At the binary-encounter-Bethe (BEB) theory on Hartree-Fock orbitals with an ωB97M-V threshold level, gaseous Ta(NtBu)Br2 (name: dibromo(tert-butylimido)tantalum) (remark: not checked against measurements; Hartree-Fock's electronic state may differ from DFT's) shows a 70 eV total electron ionisation (EI) cross-section of 24.1 Å², a 100 eV total electron ionisation (EI) cross-section of 23.2 Å², a 200 eV total electron ionisation (EI) cross-section of 18.1 Å², a 500 eV total electron ionisation (EI) cross-section of 10.5 Å² and a 1000 eV total electron ionisation (EI) cross-section of 6.32 Å².
At the scalar-relativistic Hartree-Fock level, an isolated pair of neutral Zn and Pd atoms (lowest electronic state found, head-on collision, by centre-of-mass energy) (remark: not checked against measurements) shows a distance of closest approach r0 at E = 1 eV of 1.991 angstrom, a distance of closest approach r0 at E = 3 eV of 1.822 angstrom, a distance of closest approach r0 at E = 10 eV of 1.592 angstrom, a distance of closest approach r0 at E = 30 eV of 1.361 angstrom, a distance of closest approach r0 at E = 100 eV of 1.090 angstrom and a distance of closest approach r0 at E = 300 eV of 0.845 angstrom.